DFT results

GaN, layered hexagonal, buckling suppressed by constraint, cation-site dopants Zn (33.3%) and Nb (16.7%), no applied stress, one SQS realization with cell contents Ga$_{24}$Zn$_{16}$Nb$_{8}$N$_{48}$
functional: HSE06 on r2SCAN+rVV10 geometries
remark: not checked against measurements
highest filled level relative to the wurtzite phase's (aligned at the anions): -0.70 eV
lowest empty level relative to the wurtzite phase's (aligned at the anions): -0.18 eV

(Be, O)-codoped rock-salt AlN with 2.08% of the cations replaced by Be and 2.08% of the anions by O, no applied stress, one SQS realization with cell contents Al$_{47}$BeN$_{47}$O
functional: HSE06 on r2SCAN+rVV10 geometries
remark: not checked against measurements
highest filled level relative to the wurtzite phase's (aligned at the anions): 0.88 eV
lowest empty level relative to the wurtzite phase's (aligned at the anions): 1.37 eV

sphalerite-type ZnO with Mg occupying 50% of the cation sublattice, no applied stress, one SQS realization with cell contents Zn$_{24}$Mg$_{24}$O$_{48}$
functional: HSE06 on r2SCAN+rVV10 geometries
remark: not checked against measurements
highest filled level relative to the wurtzite phase's (aligned at the anions): 0.01 eV
lowest empty level relative to the wurtzite phase's (aligned at the anions): -0.12 eV

rock salt Al0.75Sc0.25N with Ge on 6.25% of the cation sites and compensating vacancies on 2.08% of the cation sites, stress-free, one quasi-random Al32Sc12Ge3N48 cell
functional: HSE06 on r2SCAN+rVV10 geometries
remark: not checked against measurements
highest filled level relative to the wurtzite phase's (aligned at the anions): 0.16 eV
lowest empty level relative to the wurtzite phase's (aligned at the anions): -0.70 eV

rock-salt Zn$_{0.67}$Mg$_{0.33}$O with 4.17% of the cations replaced by Na and 2.08% of the O atoms removed for charge neutrality, no applied stress, one SQS realization with cell contents Zn$_{30}$Mg$_{16}$Na$_{2}$O$_{47}$
functional: HSE06 on r2SCAN+rVV10 geometries
remark: not checked against measurements
highest filled level relative to the wurtzite phase's (aligned at the anions): 0.29 eV
lowest empty level relative to the wurtzite phase's (aligned at the anions): 0.01 eV

(Ca, Hf)-codoped AlN in the rocksalt structure (8.33% and 8.33% of cation sites, respectively), no applied stress, one SQS realization with cell contents Al$_{40}$Ca$_{4}$Hf$_{4}$N$_{48}$
functional: HSE06 on r2SCAN+rVV10 geometries
remark: not checked against measurements
highest filled level relative to the wurtzite phase's (aligned at the anions): 0.26 eV
lowest empty level relative to the wurtzite phase's (aligned at the anions): -0.04 eV

(Zn, Ta)-codoped AlN in the rocksalt structure (4.17% and 2.08% of cation sites, respectively), no applied stress, one SQS realization with cell contents Al$_{45}$Zn$_{2}$TaN$_{48}$
functional: HSE06 on r2SCAN+rVV10 geometries
remark: not checked against measurements
highest filled level relative to the wurtzite phase's (aligned at the anions): 0.68 eV
lowest empty level relative to the wurtzite phase's (aligned at the anions): -0.27 eV

layered hexagonal (held flat) GaN with La on 8.33% of the cation sites, stress-free, one quasi-random Ga44La4N48 cell
functional: HSE06 on r2SCAN+rVV10 geometries
remark: not checked against measurements
highest filled level relative to the wurtzite phase's (aligned at the anions): 0.26 eV
lowest empty level relative to the wurtzite phase's (aligned at the anions): -0.09 eV